Task: estimate the r2SCAN result for an O atom (bonded to 1 Ga and 3 Zn; to 1 Ga and 2 Zn without the defect; 2.42 Å from the defect) at an O vacancy (charge +2; the missing O was bonded to 2 Ga and 2 Zn; nearest metals Zn at 2.1 Å, Ga at 2.2 Å, Ga at 2.5 Å, Zn at 2.6 Å and Zn at 3.1 Å) in amorphous oxide of Ga and Zn in the atomic ratio 1:2 (remark: such values missed their lab check; a learned potential made the glass; includes a lasting rearrangement of the glass).
Answer: quadrupole coupling C_Q of ¹⁷O -2.63 MHz and field-gradient asymmetry η 0.76

Task: estimate the optB86b-vdW on r2SCAN geometries result for La substituting for Ni (La$_\text{Ni}$) in cubic Al1 Ni1 (space group Pm$\bar{3}$m) (rich limits set by the pure elements or spontaneous vacancies, ignoring other compounds) (remark: not checked against measurements; may not be converged with the cell's size).
Answer: solution energy (Ni-rich, La from bulk La) 5.59 eV and solution energy (Al-rich, La from bulk La) 4.53 eV

Q: What does DD-r2SCAN give for the vacancy-Fe pair (V$_\text{Ga}$–Fe$_\text{Ga}$) in hexagonal GaN (net spin 2 μB at charge 0 and 3 μB at charge -1) (remark: the spin is unsure; may be a broken-symmetry spin state)?
A: The transition level above valence band (0/-1) is 1.72 eV and the transition level below conduction band (0/-1) is 1.97 eV.

Task: estimate the DD-r2SCAN result for P substituting for O (P$_\text{O}$) in beta-Ga$_2$O$_3$ (space group C2/m) (on the O site with 3 Ga neighbours at a mean 1.91 Å, net spin 1 μB at charge +2 and 0 μB at charge +1, in a metastable form at charge +1) (remark: one charge is never the lowest (negative U); the host also self-traps holes; such values missed their lab check).
Answer: emission width at 0 K (hole capture at charge +1) 0.52 eV

Task: estimate the r2SCAN+rVV10//rev-vdW-DF2 result for solid Lu(C14H26NO2)3 (C14H26NO2 has SMILES COCCN=C(C=C([O-])C(C)(C)C)C(C)(C)C) (molecular crystal, space group P21/c, 4 formula units per primitive cell, hypothetical packing copied from the Er analogue) (remark: the same calculation in rev-vdW-DF2 missed its lab check on differences between like compounds).
Answer: static sublimation energy (no vibrations) 194.3 kJ/mol and sublimation enthalpy at 298 K (estimated as the static energy minus 2RT) 189.3 kJ/mol

Task: estimate the PBEsol ΔSCF on r2SCAN+rVV10 geometries result for a Cl atom (bonded to Al) of intact adsorbed AlMeCl2 on Ir(111), with a quarter layer of O in fcc hollows (2×2) (coverage 0.98 per nm²) (remark: not checked against measurements; at best metastable, as a reacted form is lower).
Answer: core-level Cl 2p3/2 binding-energy shift (relative to Cl bonded to Al in gaseous AlMeCl2, after adding the adsorbate-free surface's work function) -2.12 eV

Task: estimate the RPBE result for an Y substitutional (Y$_\text{Co}$) in cubic Co (space group Fm$\bar{3}$m).
Answer: local moment on the solute -0.3 μB and change in the total moment from the defect -4.3 μB

Task: estimate the rev-vdW-DF2//r2SCAN+rVV10 result for C2H4 adsorbed on a free monolayer of h-BN (coverage 0.74 per nm², intact) (remark: not checked against measurements).
Answer: adsorption energy (negative if bound) -0.18 eV

Q: What does RPBE on r2SCAN+rVV10 geometries give for (001)-oriented polar orthorhombic ZrO$_2$ (space group Pca2_1) between short-circuited (110)-oriented molybdenum electrodes (8 cation planes thick, bcc Mo strained to fit the film, abrupt single-domain model, polarization counted from cubic fluorite, with 1 O added for each outermost cation at its top interface) (remark: not checked against measurements; an energy is sensitive to the k-mesh)?
A: The energy difference between the polarities (polarized up minus down) is -0.22 J/m².

Task: estimate the r2SCAN-D4/SMD//B3LYP-D4 result for the aqueous cleavage of the Si-N bond of Si(NHSiH3)(NH2)2-NHSiH3 (a cluster model of silicon nitride) by water (helped by NH3) (3 further explicit waters, etchant at 1 mol/L, associative path) (remark: this method missed its lab check; ωB97M-V's Si-N barriers are far below those from measured etch rates).
Answer: Gibbs energy barrier at 25 °C (largest rise from the reactants or any minimum reached first) 54.7 kJ/mol and log10 of the Eyring rate per bond in s⁻¹ (25 °C, 1 mol/L of etchant) 3.2

Task: estimate the r2SCAN result for the Ti-F pair (Ti$_\text{Si}$–F$_\text{C}$) in 4H-SiC (4H polytype, charge 0, C1 but nearly Cs symmetry, atom: the defect's F, with 1 Si and 1 Ti as neighbours).
Answer: single-atom (Einstein) wavenumber (stiffest axis, with all other atoms held) 737 cm-1, single-atom (Einstein) wavenumber (middle axis, with all other atoms held) 225 cm-1 and single-atom (Einstein) wavenumber (softest axis, with all other atoms held) 169 cm-1

Task: estimate the HSE06 on r2SCAN+rVV10 geometries result for ZnO (wurtzite), Y content 12.5% of cation sites, compensating cation vacancies 6.25% of cation sites (stress-free, one quasi-random Zn39Y6O48 cell, lowest unconstrained path found for polarization reversal in 48 formula units) (remark: not checked against measurements).
Answer: switching barrier 54.7 meV per formula unit

Q: What does HSE06 on r2SCAN geometries give for an O atom (bonded to 2 In, 1 Ga and 1 Zn; 2.78 Å from the defect) at an O vacancy holding one H (charge -1; as H on metal; the missing O was bonded to 1 In, 1 Ga and 1 Zn; nearest metals Ga at 1.5 Å, Zn at 1.7 Å, In at 2.3 Å, Zn at 3.0 Å and Zn at 3.3 Å) in low-density a-InGaZnO$_4$ model with ρ = 5.24 g·cm⁻³ (remark: such values missed their lab check; a learned potential made the glass; it may ionize in a larger cell; metals trap two of the electrons, and in HSE06 such forms are almost never as stable as charge +1)?
A: The quadrupole coupling C_Q of ¹⁷O is 3.90 MHz.

Q: What does PBEsol ΔSCF on HSE06 geometries give for an O atom (bonded to 1 Si at 1.63 Å and 2 Zr at 2.20 to 2.26 Å; 4.5 Å from the defect's centre; 0.9 Å into the amorphous ZrO2 from the interface) at an O vacancy (charge 0; 3.1 Å into the amorphous SiO2 from the interface) in a stack of amorphous ZrO$_2$ on an amorphous SiO$_2$ substrate (remark: atoms' shifts narrowly missed their lab check; one small model of the interface)?
A: The core-level O 1s binding-energy shift (relative to the same atom without the defect) is -0.04 eV, the initial-state part of the O 1s shift (relative to the same atom without the defect) is -0.01 eV and the final-state (screening) part of the O 1s shift (relative to the same atom without the defect) is -0.03 eV.

Q: What does HSE06 give for the S-B pair (S$_\text{O}$–B$_\text{Si}$) in α-quartz SiO$_2$ (charge 0, spin 1/2, about C1 symmetry, nucleus: O with 2 Si at 1.61 to 1.62 Å, 2.93 Å from the atom with the most spin)?
A: The principal ¹⁷O hyperfine value (smallest in size) is -3.60 MHz, the principal ¹⁷O hyperfine value (middle in size) is -3.62 MHz, the principal ¹⁷O hyperfine value (largest in size) is -17.8 MHz and the core-polarization part of the isotropic ¹⁷O hyperfine coupling is 3.60 MHz.

Task: estimate the HSE06 result for F on O's site next to Mg on Zr's site in monoclinic ZrO2 (space group P21/c) (charge 0, spin 1/2, on the O site with 3 Zr at a mean 2.09 Å, about C1 symmetry, nucleus: O with 2 Zr at 2.01 to 2.02 Å and 1 Mg at 2.15 Å, 2.73 Å from the atom with the most spin) (remark: this charge is never the stable one).
Answer: principal ¹⁷O hyperfine value (smallest in size) 0.04 MHz, principal ¹⁷O hyperfine value (middle in size) 0.18 MHz, principal ¹⁷O hyperfine value (largest in size) -16.5 MHz and core-polarization part of the isotropic ¹⁷O hyperfine coupling 4.45 MHz